Computed values

| crystal | space group | case | theory | result |
|---|---|---|---|---|
| Co2NiPt2 | R3m | on the lattice of Co2NiAl2 | r2SCAN | average nearest-neighbour interatomic distance 2.398 Å; average distance from the Pt site to its 14 nearest neighbors 2.640 Å |
| Sn3WTe2S2Se4 | #6 | on the lattice of Mo3WTe2S2Se4 | r2SCAN+rVV10 | average nearest-neighbour interatomic distance 2.576 Å; average distance from the Sn site to its 6 nearest neighbors 2.761 Å |
| CoCu7 | #10 | on the lattice of AgCu7 | PBEsol | average nearest-neighbour interatomic distance 2.557 Å; average distance from the Co site to its 12 nearest neighbors 2.568 Å |
| Ti3Se4Te2 | P-6m2 | on the lattice of Mo3Se4Te2 | r2SCAN+D3(BJ) | average nearest-neighbour interatomic distance 2.603 Å; average distance from the Ti site to its 6 nearest neighbors 2.605 Å |
| BaIn2O4 | R-3m | +5.4% shear strain between [1-100] and [11-20] | HSE06+D3 | average nearest-neighbour interatomic distance 2.109 Å; shortest Ba nearest-neighbour distance 2.631 Å; distance from barium to the furthest atom in its first coordination sphere 2.632 Å |
| CrIr2 | I4/mmm | on the lattice of CrPt2 | PBEsol | average nearest-neighbour interatomic distance 2.645 Å; average distance from the Ir site to its 12 nearest neighbors 2.723 Å |
| NbMoAs4 | P2/m | +1.5% shear strain between [010] and [001] | r2SCAN | average nearest-neighbour interatomic distance 2.574 Å; shortest Nb nearest-neighbour distance 2.628 Å; distance from niobium to the furthest atom in its first coordination sphere 3.376 Å |
| Mg2Fe2Ge2N | #12 | +1.5% biaxial strain in the (010) plane, other dimensions held | r2SCAN | average nearest-neighbour interatomic distance 2.090 Å; shortest N nearest-neighbour distance 1.725 Å; distance from nitrogen to the furthest atom in its first coordination sphere 1.725 Å |